First-principles data

DFT-PBEsol run on In5AlP5Bi (P3m1, no. 156) finished: volume = 26 Å³/atom
DFT-PBEsol run on Ir3CuZn4 (Cmcm) (remark: doubtful: it relaxed to a cell whose proportions differ from the given one's by over 8%) finished: volume = 13 Å³/atom
PET-OMAD-S (machine-learned potential) run on lead tin selenide (Pb4SnSe5) (R-3m, no. 166), at 1.5 gigapascals finished: volume = 27 Å³/atom
DFT (r2SCAN) run on intermetallic LaFe2Ga (P63/mmc, no. 194), without spin polarization finished: volume = 19 Å³/atom
DFT (r2SCAN) run on vanadium titanium silicide (V2Ti3Si4) (P21/c, no. 14), biaxially strained by +0.75% in the (001) plane finished: volume = 15 Å³/atom
PET-MAD-S 1.6 (machine-learned potential) run on tungsten diarsenide (C2/m, no. 12), biaxially strained by +2.4% in the (100) plane finished: volume = 18 Å³/atom
DFT-PBEsol run on intermetallic Ta2Mn (I4/mmm, no. 139) finished: volume = 15 Å³/atom
DFT (LDA) run on ordered Si0.5Sn0.5 (P3m1, no. 156) finished: volume = 26 Å³/atom